formula & symmetry & system & theory & remark & result \\
\hline
MgSb2O6 & P42/mnm & (100) surface, 9.4 Å film & r2SCAN & - & average nearest-neighbor distance 1.956 Å; distance between the top and bottom atomic planes of the slab 9.211 Å; minimum interatomic distance 1.854 Å \\
Al₂GaInO₆ & Cm, #8 & - & SevenNet-0 (machine-learned potential) & - & mean atomic volume 11 Å3/atom \\
cubic MoOS(110) slab & F-43m & 9.8 Å thick layer & RPBE & doubtful: it includes the strain energy of another functional's geometry & surface energy -0.1 J m-2 \\
tetragonal HfCoNiSi$_2$(100) slab & I-4m2 & 3.7 Å thick layer & PBE+rVV10L & - & WF 4.4 eV \\
HfZrS2Se2 & P2/m & sheet, 2 layers & LDA & - & conduction band minimum below the vacuum level 5.6 eV \\
hcp iridium(10-10) slab & - & 11.8 Å thick layer & MEAM (force field) & - & surface energy 2.9 J m-2 \\
orthorhombic RbO(100) slab & Immm & 6.2 Å thick layer & PBE & - & conduction band minimum below the vacuum level 1.3 eV \\
LaCu$_2$In & - & thin film exposing the (110) face, ~7 Å thick, outermost In replaced by Pd & revPBE & - & WF 2.6 eV \\
3R-calcium disilicide & - & Ni substitutional on Si, biaxial ε$_∥$ = -1.2% on (0001), doping level 1/32 & LDA & doubtful: it includes the strain energy of another functional's geometry & energy of substitution 1.3 eV \\
orthorhombic Si$_3$Ge$_2$Sn & Imm2 & - & r2SCAN & - & electron effective mass 0.27 m₀ \\
Ge3Si3N8 & P-6 & C substituting for N (next to 3 Ge), 1 in 16 & optB86b-vdW & - & net spin magnetization integrated over the cell 1 μ_B; largest atomic spin magnetic moment 0.370 μ_B \\
tetragonal SiHfO$_4$(100) slab & P4/nbm & 7.5 Å thick layer & r2SCAN & doubtful: it includes the strain energy of another functional's geometry & surface energy 0.9 J m-2 \\